Calculated properties

| formula | case | theory | remark | initial-state O 1s binding-energy shift (relative to its element's mean in the defect-free film) [eV] | initial-state O 1s binding-energy shift (relative to the same atom without the defect) [eV] |
|---|---|---|---|---|---|
| a-InGaZnO (In:Ga:Zn = 5:1:6) | O atom (bonded to 3 In; 2.98 Å from the defect) at an O vacancy holding one H (charge -1; as H on metal; the missing O was bonded to 2 In and 2 Zn; nearest metals Zn at 2.0 Å, In at 2.0 Å, Zn at 2.2 Å, In at 2.4 Å and Zn at 3.1 Å) | r²SCAN | not checked against measurements; a learned potential made the glass; it may ionize in a larger cell; metals trap two of the electrons, and in HSE06 such forms are almost never as stable as charge +1; without the cell's charged background, about 0.2 eV higher per unit of positive charge; with the core hole its sign may differ | -0.10 | 0.17 |
| amorphous indium zinc oxide with an atomic In:Zn ratio of 1:1 | O atom (of a hydroxyl; neighbours In at 2.13 Å (which has 6 O), In at 2.24 Å (6 O); H at 0.975 Å; 0.98 Å from the defect) at interstitial H (charge +1; as a hydroxyl; nearest metals In at 2.6 Å, In at 2.6 Å, In at 2.8 Å, Zn at 2.9 Å and Zn at 3.1 Å) | r²SCAN | not checked against measurements; a learned potential made the glass; without the cell's charged background, about 0.2 eV higher per unit of positive charge; with the core hole its sign may differ | 0.68 | 1.11 |
| amorphous indium gallium oxide with an atomic In:Ga ratio of 2:1 | O atom (bonded to 2 In and 2 Ga; 3.79 Å from the defect) at an O vacancy (charge +2; the missing O was bonded to 1 In and 2 Ga; nearest metals Ga at 2.1 Å, In at 2.2 Å, Ga at 2.6 Å, Ga at 2.8 Å and In at 3.6 Å) | r²SCAN | not checked against measurements; a learned potential made the glass; includes a lasting rearrangement of the glass; without the cell's charged background, about 0.2 eV higher per unit of positive charge; with the core hole its sign may differ | -0.07 | 0.09 |
| amorphous In-Ga-Zn oxide (In:Ga:Zn = 3:1:1) | O atom (neighbours Zn at 1.89 Å (which has 4 O), In at 2.19 Å (6 O), In at 2.21 Å (5 O), In at 2.27 Å (5 O); 3.0 Å from the defect) at an O vacancy (charge 0; the missing O was bonded to 3 In and 1 Zn; nearest metals In at 2.0 Å, In at 2.1 Å, Zn at 2.5 Å, In at 2.7 Å and Zn at 2.9 Å) | r²SCAN | not checked against measurements; a learned potential made the glass; it may ionize in a larger cell; with the core hole its sign may differ | 0.22 | -0.31 |